Simulation summary

1. Sn3Te4 in R-3m: r2SCAN+rVV10 G-modulus 10 GPa, Young modulus 28 GPa
2. trigonal La2N9ReSrW2 in P3c1, neutral nitrogen vacancy, N-rich: r2SCAN E_form 0.60 eV
3. orthorhombic Ba5Nb2O11 in Cmcm: HSE06 computed Eg (direct) 4.13 eV, computed SOC-corrected band gap 4.10 eV
4. tetragonal BeNi3 in I4/mmm, (112) slab, slab: large: RPBE Ead of C using RPBE 2.13 eV, Ead of O using RPBE -0.24 eV, RPBE adsorption energy difference E_ads(C) − E_ads(O) 2.37 eV
5. orthorhombic BiLa4Se3 in Pmmm: r2SCAN+rVV10 magnetization M 0.00 μB per atom
6. L10 IrTa, (112) slab: r2SCAN work function 3.93 eV
7. orthorhombic GeNaSe5Sr5 in Amm2: r2SCAN B0 38 GPa
8. tetragonal BeOsSi in I4mm, (110) slab: r2SCAN work function 4.65 eV
9. triclinic As7Au4Ge in P1, (001) slab, slab: large: BEEF-vdW, on RPBE's structures (remark: relaxed again to a c axis 12% shorter than its try's) E_ads of COOH (BEEF-vdW) -0.64 eV, E_ads of HCOO (BEEF-vdW) -1.32 eV, E_ads(COOH) − E_ads(HCOO) (BEEF-vdW) 0.68 eV
10. monoclinic La5RhTe4 in C2/m: r2SCAN+rVV10 density ρ 6.65 g/cm3, energy relative to competing phases 20 meV per atom, cohesive energy per atom 5.31 eV atom⁻¹, Fermi-level density of states 0.49 per eV per atom
11. Sc2WAl3 in P4332: r2SCAN density ρ 5.42 g/cm3, energy relative to competing phases 151 meV per atom, cohesive energy per atom 4.74 eV atom⁻¹, Fermi-level density of states 1.01 per eV per atom
12. Nb3I6F in Cmce, (010) surface, slab: large: the study of adsorption in HSE06 (starting from r2SCAN+rVV10's structures) CO adsorption energy (HSE06) -0.72 eV
13. monoclinic C4IrYb3 in C2/m, (40-1) slab: r2SCAN+rVV10 work function 3.01 eV
14. rhombohedral BaLaLiO6W in R3: r2SCAN magnetization M 0.00 μB per atom
15. triclinic Mo2O26W4Y5 in P-1: r2SCAN+U computed Eg (direct) 1.95 eV
16. YZrRh2 in Amm2: r2SCAN formation energy -0.79 eV atom⁻¹
17. orthorhombic MoN4Zn3 in Pnma, (100) slab: the study of adsorption in HSE06+D4 (starting from r2SCAN's structures) H adsorption energy (HSE06+D4) 0.09 eV
18. monoclinic NiO8P2Ti in P2_1/m: r2SCAN+U magnetization M 0.00 μB per atom
19. trigonal As4HgMnO12 in P-31m: r2SCAN+U formation energy -1.44 eV atom⁻¹
20. RaSnO3 in P63/mmc: r2SCAN+rVV10 density ρ 8.76 g/cm3, energy relative to competing phases 9 meV per atom, cohesive energy per atom 5.19 eV atom⁻¹
21. monoclinic GdO28Sn2TaV8 in P2_1: r2SCAN (remark: the magnetic order is undecided) magnetization M 0.17 μB per atom
22. cubic Al3Ge2 in P4_132: r2SCAN density ρ 4.13 g/cm3, energy relative to competing phases 296 meV per atom, cohesive energy per atom 3.41 eV atom⁻¹, Fermi-level density of states 0.40 per eV per atom
23. orthorhombic Ge2Na2Se5 in Cmcm: r2SCAN+rVV10 magnetization M 0.00 μB per atom
24. trigonal BaGeLa2S2 in P-3m1: r2SCAN magnetization M 0.00 μB per atom